When NiZrS2 (P63mc) (no spin) is calculated with r2SCAN+rVV10, the ΔH_f is -1.39 eV atom⁻¹. When hexagonal GeSb2Te4 (temperature: 600, bands: hse06, carriers: holes, doping: 19) is calculated with strained cells' levels (r2SCAN, without spin-orbit coupling), the hole deformation potential Ξ_h is 5.9 eV.